First-principles data

Within ωB97X-D3(BJ), the reactant complex of the gas-phase protolysis ScCp2Cl + CH3OH → Sc(CH3O)CpCl + CpH (S = 0) is found to have a length of the Sc–C bond that is cleaved in the reaction of 2.45 Å, a Mayer bond order of the Sc–C bond broken in the reaction of 1.81, a length of the H–O bond that is cleaved in the reaction of 0.97 Å, a Mayer bond order of the H–O bond broken in the reaction of 0.89, a distance between the Sc and O atoms that become bonded in the reaction of 2.28 Å and a MBO(Sc–O) for the bond formed during the reaction of 0.33.
the gas-phase ligand exchange ScCp2Cl + Al(CH3)3 → Sc(CH3)CpCl + Al(CH3)2Cp was studied in ωB97X-D3(BJ), where its length of the first reactant's scandium–carbon bond undergoing reaction equals 2.44 Å, its Mayer bond order of the first reactant's reacting scandium–carbon bond equals 1.82, its Hirshfeld stockholder charge of the first reactant's scandium atom equals 0.44 e, its R_Al–C (reacting bond in reactant 2) equals 1.96 Å, its Mayer bond order of the second reactant's reacting aluminum–carbon bond equals 1.05 and its Hirshfeld charge of the aluminum atom in the second reactant equals 0.59 e.
an intermediate of the gas-phase ligand exchange Sc(MeCp)3 + Al(CH3)3 → Sc(MeCp)2(CH3) + Al(MeCp)(CH3)2 (S = 0, new bonds formed and old bonds not yet broken) was studied in ωB97X-D3(BJ), where its length of the Sc–C bond that is cleaved in the reaction equals 2.71 Å, its Mayer bond order of the Sc–C bond broken in the reaction equals 0.64, its length of the Al–C bond that is cleaved in the reaction equals 2.09 Å, its Mayer bond order of the Al–C bond broken in the reaction equals 0.66, its distance between the Sc and C atoms that become bonded in the reaction equals 2.45 Å and its MBO(Sc–C) for the bond formed during the reaction equals 0.54.